A surface Co atom (bonded to 9 Co, and to 2 C of the adsorbate; 0.2 Å above the adsorbate-free surface's top heavy atom; one of 2 alike) beside intact adsorbed RuCp2 on clean (0001) surface of cobalt (coverage 1.19 per nm²) was studied in PBEsol ΔSCF on r2SCAN+rVV10 geometries (remark: its lab check passed, but had no case like this; partly dissociated, with a bond stretched by over 18%; its calibration, in a metal, may not carry over; at best metastable, as a reacted form is lower; about the mean of a spin-split line), where its Co 2p3/2 core-level binding energy (CLBE, Fermi-level reference, aligned to one measured peak) equals 778.20 eV.